Computed values

[derived from AMSET without the carriers' screening of phonons (r2SCAN's bands fitted to HSE06's, with spin-orbit coupling), and from the phonons' Boltzmann equation (r2SCAN+rVV10)] Cd2GeTe4 (I-4), temperature: 300: peak n-type ZT at 600 K with the lattice thermal conductivity scaled from 300 K = 0.5
[r2SCAN] Zn2TeS (Cm): r2SCAN phonon thermal conductivity in the a direction at 300 K from Boltzmann transport theory = 10.27 W/m-K, lattice thermal conductivity along the b axis at 300 K (BTE, r2SCAN) = 12.24 W/m-K, r2SCAN BTE lattice thermal conductivity along c at 300 K = 10.40 W/m-K, MFP below which phonons contribute 50% of κ_lat at 300 K (r²SCAN, BTE) = 165.5 nm, average lattice thermal conductivity κ_L at 300 K without isotope scattering (Boltzmann transport equation, r2SCAN) = 11.42 W/m-K, four-phonon scattering rate of heat-carrying phonons normalized to their total rate at 300 K (Boltzmann equation, r2SCAN functional) = 15.1 %
[r2SCAN] Sr2TiTaO6 (No. 87): minimum ħω_p over polarizations = 3.46 eV, intermediate-to-maximum principal plasma frequency ratio = 0.98, solar-weighted absorptance of a planar surface = 59 %, daylight transmittance at a film thickness of 200 nm = 57 %, localised surface plasmon Q factor (−ε_1/ε_2) for 555 nm light = 0.00, optical reflectivity at a wavelength of 555 nm = 5 %
[Meep, on r2SCAN+rVV10 with the gap of HSE06] Sn20Te9S30Cl20 (P1), gap: HSE06, wavelength: 193, period: 100, width: 30, height: 150: extinction ratio of the wire grid at 193 nm = 32.2 dB, wire-grid polarizer transmittance at 193 nm = 27 %
[r2SCAN] KLa2Ga3Ge5As4O2 (No. 11), temperature: 300: r2SCAN BTE lattice thermal conductivity along c at 300 K = 2.16 W/m-K
[r2SCAN+rVV10] CoSiSe (No. 14): net magnetization = 0.0 μ_B/atom
[Eliashberg theory (on r2SCAN's linear response, with PBEsol's spin-orbit correction)] YPb3 (No. 221), spin-orbit: if heavy: coherence length ξ of the defect-free superconductor from r2SCAN, with any correction for spin-orbit interaction = 59 nm, superconducting gap variation across the Fermi surface (r2SCAN, SOC-corrected where applicable) = 30 %, electron–phonon coupling constant times mean square phonon energy (r2SCAN, including any spin–orbit correction) = 65 meV²
[r2SCAN] Al3BC (P3m1): V/N = 12 Å^3/atom
[r2SCAN+rVV10] Sr8Sb4SeS(112) slab (No. 82) (remark: may be polar): γ_surf = 0.7 J/m2
[r2SCAN] LaMn (No. 221): V/N = 27 Å^3/atom
[HSE06 with spin-orbit coupling where it matters, at 300 K] SrPb2SeS2 (No. 71), carriers: holes: hole density-of-states effective mass (HSE06) = 0.65 m_0
[r2SCAN] GeSi6Se12S2 (No. 82): shear modulus = 3 GPa, Young modulus = 7 GPa
[revTPSS] RbK4Ba (No. 164): net magnetization = 0.0 μ_B/atom
[r2SCAN] YZr2TaO8(21-1) slab (No. 13): E_vac − E_VBM = 6.7 eV
[r2SCAN+rVV10] BaGe2Te5 (P1): ΔH_f = -0.5 eV atom⁻¹
[r2SCAN+rVV10] KZnAlAs2 (No. 156): net magnetization = 0.0 μ_B/atom